Calculated properties

PET-MAD corrected by r²SCAN gives cubic perovskite RbPaO₃ (temperature: 1200) an average linear CTE (300–1200 K, MD with a DFT-corrected MLIP) of 7.5 ×10⁻⁶ K⁻¹, an axial CTE anisotropy α_max − α_min (300–1200 K, MD with a DFT-corrected potential) of 0.0 ×10⁻⁶ K⁻¹ and a magnitude of the mean linear thermal expansion coefficient from 300 to 1200 K of 7.5 ×10⁻⁶ K⁻¹.

PET-MAD corrected by r²SCAN, by classical dynamics gives triclinic LuCuW₂O₈ in P-1 (temperature: 1200) an average linear CTE (300–1200 K, MD with a DFT-corrected MLIP) of 6.2 ×10⁻⁶ K⁻¹.